DFT results

| Formula | Symmetry | Case | Functional | Mean surface energy [J/m²] | Empty surface states below conduction bottom [eV] | Mean tensile surface stress averaged over directions [N/m] |
|---|---|---|---|---|---|---|
| monoclinic ZnBe<sub>2</sub>Se<sub>3</sub> | Cc | (1 0 1) facet, outermost layer Se, subsurface ZnBe<sub>2</sub>Se | DFT-r2SCAN | 0.49 | 0.25 | 0.4 |